Computed values

Q: What does r2SCAN+rVV10 give for the reaction Al(CH3)3(g) → Al(CH3)2* + CH3* (dissociative adsorption; Al(CH3)2 goes to the Sb atom and CH3 to the In atom) at two bonded surface atoms (bare In and bare Sb) on clean InSb(110) surface (surface supercell of 1.80 nm²)?
A: The Al-Sb bond length of the newly formed bond in the product is 2.63 Å and the C-In bond length of the newly formed bond in the product is 2.18 Å.